{"compound": "trigonal CsRbMgFeH₆", "space_group": "P3m1, no. 156", "method": "r2SCAN meta-GGA", "shear modulus (VRH average) [GPa]": 13.77, "Young's modulus E in the Hill approximation [GPa]": 34.46, "c11 [GPa]": 37.55, "c12 [GPa]": 15.58, "c13 [GPa]": 0.02}
{"compound": "MgNi2B2", "space_group": "I4/mmm", "method": "MACE-MPA-0 (machine-learned potential)", "shear modulus (VRH average) [GPa]": 87.75, "Young's modulus E in the Hill approximation [GPa]": 224.7, "c11 [GPa]": 266.9, "c12 [GPa]": 144.9, "c13 [GPa]": 111.5, "c33 [GPa]": 266.2}
{"compound": "C5H10N10S2", "space_group": "P-1", "method": "rVV10", "shear modulus (VRH average) [GPa]": 3.77, "Young's modulus E in the Hill approximation [GPa]": 10.01, "Poisson's ratio from the Hill-averaged bulk and shear moduli": 0.328}
{"compound": "monoclinic KSbF₄", "space_group": "C2, no. 5", "method": "DFT (PBEsol)", "shear modulus (VRH average) [GPa]": 6.89, "Young's modulus E in the Hill approximation [GPa]": 18.43, "Poisson's ratio from the Hill-averaged bulk and shear moduli": 0.337, "longitudinal sound velocity vl (polycrystalline) [km/s]": 2.765, "S-wave velocity of the polycrystalline material [km/s]": 1.371}